* Pt in #225, unsupported Ø 0.86 nm nanowire with [100] axial orientation, made, 15 atoms/cell: PBEsol fraction of bulk bonds broken in the ideal cut (bond cutoff 3.32 Å) 32 %, undercoordinated atom fraction (as cut, before relaxation) 80 %
* RuAl in #221, unsupported Ø 1.17 nm nanowire with [100] axial orientation, made, 24 atoms/cell, cell formula Al12Ru12: r²SCAN fraction of bulk bonds broken in the ideal cut (bond cutoff 3.1 Å) 22 %, undercoordinated atom fraction (as cut, before relaxation) 67 %
* TiSi2 in #70, unsupported Ø 0.58 nm nanowire with [100] axial orientation, made, a < b < c setting, 9 atoms per wire unit cell, composition Ti3Si6: r²SCAN fraction of bulk bonds broken in the ideal cut (bond cutoff 3.06 Å) 40 %, undercoordinated atom fraction (as cut, before relaxation) 100 %
* Ir in #225, unsupported Ø 0.43 nm nanowire with [100] axial orientation, made, 4 atoms/cell: r²SCAN fraction of bulk bonds broken in the ideal cut (bond cutoff 3.27 Å) 58 %, undercoordinated atom fraction (as cut, before relaxation) 100 %
* Ru in #194, unsupported Ø 1.51 nm nanowire with [2-1-10] axial orientation, made, 36 atoms/cell: r²SCAN fraction of bulk bonds broken in the ideal cut (bond cutoff 3.17 Å) 16 %, undercoordinated atom fraction (as cut, before relaxation) 50 %
* NiSi2 in Fm-3m, free-standing 1.66 nm diameter [100] nanowire, 90 atoms per repeat, as Ni30Si60: r²SCAN fraction of bulk bonds broken in the ideal cut (bond cutoff 2.8 Å) 14 %, undercoordinated atom fraction (as cut, before relaxation) 44 %
* IrAl in #221, unsupported Ø 1.33 nm nanowire with [111] axial orientation, made, 54 atoms/cell, cell formula Al27Ir27: r²SCAN fraction of bulk bonds broken in the ideal cut (bond cutoff 3.11 Å) 19 %, undercoordinated atom fraction (as cut, before relaxation) 56 %
* Mo in #229, unsupported Ø 0.94 nm nanowire with [111] axial orientation, made, 12 atoms/cell: r²SCAN fraction of bulk bonds broken in the ideal cut (bond cutoff 3.28 Å) 29 %, undercoordinated atom fraction (as cut, before relaxation) 75 %
* Mo2N in #141, unsupported Ø 0.46 nm nanowire with [100] axial orientation, made, 6 atoms/cell, cell formula Mo4N2: r²SCAN fraction of bulk bonds broken in the ideal cut (bond cutoff 2.51 Å) 33 %, undercoordinated atom fraction (as cut, before relaxation) 67 %
* TaN in #187, unsupported Ø 0.75 nm nanowire with [2-1-10] axial orientation, made, 12 atoms/cell, cell formula Ta6N6: r²SCAN fraction of bulk bonds broken in the ideal cut (bond cutoff 2.67 Å) 31 %, undercoordinated atom fraction (as cut, before relaxation) 75 %
* Cu in #225, unsupported Ø 1.02 nm nanowire with [110] axial orientation, made, 18 atoms/cell: r²SCAN fraction of bulk bonds broken in the ideal cut (bond cutoff 3.03 Å) 22 %, undercoordinated atom fraction (as cut, before relaxation) 67 %
* Ta in #229, unsupported Ø 0.57 nm nanowire with [111] axial orientation, made, 4 atoms/cell: r²SCAN fraction of bulk bonds broken in the ideal cut (bond cutoff 3.44 Å) 50 %, undercoordinated atom fraction (as cut, before relaxation) 100 %
* TaP in #109, unsupported Ø 0.65 nm nanowire with [110] axial orientation, made, 10 atoms/cell, cell formula Ta5P5: r²SCAN fraction of bulk bonds broken in the ideal cut (bond cutoff 3.03 Å) 33 %, undercoordinated atom fraction (as cut, before relaxation) 90 %
* NiSi in #62, unsupported Ø 0.8 nm nanowire with [010] axial orientation, made, 14 atoms/cell, cell formula Ni7Si7: r²SCAN fraction of bulk bonds broken in the ideal cut (bond cutoff 2.72 Å) 32 %, undercoordinated atom fraction (as cut, before relaxation) 79 %
* Ni2Si in Pnma, free-standing 0.47 nm diameter [010] nanowire, 6 atoms per repeat, as Ni4Si2: r²SCAN fraction of bulk bonds broken in the ideal cut (bond cutoff 2.78 Å) 50 %, undercoordinated atom fraction (as cut, before relaxation) 100 %
* WC in P-6m2, free-standing 1.54 nm diameter [2-1-10] nanowire, 52 atoms per repeat, as W26C26: r²SCAN fraction of bulk bonds broken in the ideal cut (bond cutoff 2.64 Å) 14 %, undercoordinated atom fraction (as cut, before relaxation) 40 %